First-principles data

With optB88-vdW//rev-vdW-DF2, we obtain for the Cl-transfer step from adsorbed SiH3Cl to the Cu(111) surface, SiH3Cl* → SiH3* + Cl* (remark: not checked against measurements) a reaction energy E_rxn, non-interacting separate adsorbates of -0.54 eV.